Computed values

Calculations on Bi1 O12 Sb3 W2 (Cm) with PBEsol (remark: doubtful: the cell and its end members may not have kept one structure) yield a mixing energy relative to Bi2WO6 and Sb2WO6 in the C2/m structure of 6.573 meV atom⁻¹. With HSE06, we obtain for Bi3 O12 Sb1 W2 (Cm) (remark: doubtful: it includes the strain energy of another functional's geometry) a mixing energy relative to Bi2WO6 and Sb2WO6 in the C2/m structure of 3.446 meV atom⁻¹.